Formula	Symmetry	Method	Result
La5SiTe4	I4/m	r2SCAN+rVV10	V/N 33.2 Å^3/atom
MgTiSn(PO4)3	R3c	r2SCAN+U	energy above the ground-state hull 39 meV/atom; crystallographic density Dx 3.50 g/cc; formation energy E_f calculated with spin–orbit coupling (SOC) -2.629 eV per atom